Computed values

NiAg₂Al₄(100) slab in I4mm, 4.3 Å slab by HSEsol → work function 4.36 eV
Ti6CN3 in P21/m, (100) surface, 8.0 Å film by SCAN+rVV10 → work function 3.38 eV
TaNb2Mo3 in Amm2, (010) surface, 4.8 Å film by WC → work function 3.39 eV
LaPd₄Sn₂(001) slab in P4₂/mnm, 10.6 Å slab by rev-vdW-DF2 → work function 4.15 eV
Ag₄Cu, (001) film, ~9 Å thick ({111} of the parent cubic lattice) by WC → work function 4.63 eV
Zr₃ZnIn₂(110) slab in P4/mmm, 4.4 Å slab by r2SCAN meta-GGA → work function 3.78 eV
VO, (11-20) film, about 9 Å thick, with S for the outermost O by rMS-RPBEl (remark: doubtful: the cells may be in different spin or electronic states, so their differences needn't come from the stated change) → work function 4.02 eV
Mg₂Au₂Ag₃(100) slab in C2/m, 13.2 Å slab by MS0 → work function 3.63 eV
TaMoTe₄, sheet by HSEsol → work function 5.19 eV
Ti2TaIr, (110) film, about 9 Å thick by BLYP → work function 3.29 eV
Hf₄FeSi(101) slab in P4/mcc, 6.1 Å slab by HSE06 hybrid DFT → work function 3.79 eV
FeIr2 in C2/m, (100) surface, 9.3 Å film by r2SCAN meta-GGA (remark: not the ground state; doubtful) → work function 5.02 eV
Ir₅InGa₄(110) slab in P4/mmm, 8.5 Å slab by DFT-LDA → work function 5.14 eV
Ta3Al, (010) film, about 10 Å thick (on the ordered crystal's own axes) by DFT (PBEsol) → work function 4.51 eV
TiVO4 in Imm2, (010) surface, 5.6 Å film by PBEsol+SOC → work function 4.68 eV
Sc2ZnAl3 in P63/mmc, (10-10) surface, 13.8 Å film by SG4 → work function 3.58 eV
CaNi₂In₂(010) slab in C2/m, 8.0 Å slab by r²SCAN+rVV10 → work function 3.87 eV
YNi₂Ge(101̄0) slab in P6₃/mmc, 3.5 Å slab by DFT-LDA → work function 3.48 eV
Ti3Ir in Fm-3m, (110) surface, 6.6 Å film by r²SCAN+SOC → work function 4.25 eV
PtAuSn₄(101) slab in P4/mmm, 7.6 Å slab by DFT (PBEsol) → work function 4.14 eV
PtAl₃(100) slab in Pnma, 3.4 Å slab by DFT (PBEsol) → work function 4.58 eV
TaCo₅Al₄(101) slab in P4/mmm, 8.2 Å slab by PBEsol+SOC (remark: doubtful) → work function 4.23 eV
ScCo₆Ge₄Si₂(101̄1) slab in P6/mmm, 11.2 Å slab by DFT-LDA → work function 4.93 eV
Ir₅Rh₄(001) slab in Immm, 22.8 Å slab by HISS → work function 5.79 eV